Simulation summary

YCrO4 (space group I41/a), -1% biaxial strain in the (001) plane / GGA-PBE / lattice strain perpendicular to the (001) planes: 1.012 %
anatase titania (space group I41/amd), -1.5% equibiaxial strain in (001) / GGA-PBEsol / lattice strain perpendicular to the (001) planes: 2.465 %